DFT results

[HISS] Na2TiGeO5 in No. 129, Ga_Ge defect, 1 in 4: computed widest gap near the Fermi level = 5.463 eV, computed gap between filled and empty levels = 0.348 eV, net spin moment of the cell = 1 μB, largest spin moment on one atom = 0.202 μB
[HSE03] LaCoSb2(101) in No. 129, 4.0 Å film (remark: doubtful: it includes the strain energy of another functional's geometry): surface energy = 0.77 J/m²